crystal; symmetry; case; method; remark; result
single interstitial Cd atom in a-SiO2; -; defect charge 0, energetically preferred site of each cell, arithmetic mean over cells; r²SCAN; "not checked against measurements; a learned potential made the glass"; "solution energy (against bulk Cd) 0.97 eV; solution energy (against a free Cd atom) -0.10 eV"
titanium(IV) carbide; Fm-3m; substitutional Mn impurity at the C site; optB86b-vdW on r2SCAN geometries; not checked against measurements; solution energy (against bulk Mn and diamond) 5.20 eV
the aqueous oxidation of the Si-Si bond of SiH(SiH3)2-SiH3 (a cluster model of silicon) by peracetic acid; -; 3 further explicit waters, etchant at 1 mol/L, one-step oxidation; DLPNO-CCSD(T)/CBS//B3LYP-D4 plus ωB97M-V/SMD solvation; this method missed its lab check; "Gibbs energy barrier at 25 °C (largest rise from the reactants or any minimum reached first) 110.8 kJ/mol; log10 of the Eyring rate per bond in s⁻¹ (25 °C, 1 mol/L of etchant) -6.6"
gaseous BiMe2Br; -; -; PBE0-D3(BJ); -; "Bi-C distance (centre to ligand) 2.241 Å; Bi-Br distance (centre to ligand) 2.612 Å; intrinsic atomic orbital charge on the central Bi 0.83 e; Bader charge on the central Bi 1.09 e"
isolated Sc⁰–Ga⁰ atom pair; -; lowest electronic state found, head-on collision, vs. center-of-mass energy; scalar-relativistic MP2; not checked against measurements; "distance of closest approach (at 1000 eV) 0.523 Å; distance of closest approach (at 3000 eV) 0.3586 Å"
fluorinated m-HfO2(-111) at a coverage of 18.3 F atoms nm⁻²; -; O atom (bonded to Mo) of intact adsorbed MoO2Cl2, surface coverage 0.76 nm⁻²; PBEsol ΔSCF on r2SCAN+rVV10 geometries; "not checked against measurements; the surface is metastable, as it has a lower form; a bond of the surface opens"; core-level O 1s binding-energy shift (relative to O bonded to Mo in gaseous MoO2Cl2) 0.07 eV
amorphous indium-gallium oxide (1:2 In:Ga); -; "O atom (bonded to 3 Ga; 2.84 Å from the defect) at an O vacancy (charge 0; the missing O was bonded to 2 In and 2 Ga; nearest metals Ga at 1.5 Å, In at 1.9 Å, In at 2.3 Å, Ga at 2.5 Å and Ga at 3.4 Å)"; r²SCAN; "such values missed their lab check; a learned potential made the glass"; "quadrupole coupling C_Q of ¹⁷O 6.12 MHz; field-gradient asymmetry η 0.53"
ferroelectric o-phase (Pca21) Hf0.5Zr0.5O2 (001) layer between two grounded Zr (0001) contacts; -; 8 cation planes thick, ordered alloy, hcp Zr strained to fit the film, abrupt single-domain model, polarization counted from cubic fluorite, planes counted from the interface that the polarization points away from; r2SCAN+rVV10; "not checked against measurements; the electrode is strained by up to 6.6%; an electrode reconstructed"; "out-of-plane polar cation-anion offset in cation plane 2 0.32 Å; out-of-plane polar cation-anion offset in cation plane 3 0.32 Å; out-of-plane polar cation-anion offset in cation plane 4 0.32 Å; out-of-plane polar cation-anion offset in cation plane 5 0.32 Å; out-of-plane polar cation-anion offset in cation plane 6 0.32 Å; out-of-plane polar cation-anion offset in cation plane 7 0.33 Å"